When C₃₈H₄₀Cl₆N₆O₂S₂ (P1̄) (at 0.5 GPa) is calculated with DFT (LDA) (remark: doubtful: the cell isn't fully relaxed), the directionally averaged hole effective mass (harmonic mean) is 0.730 m_0.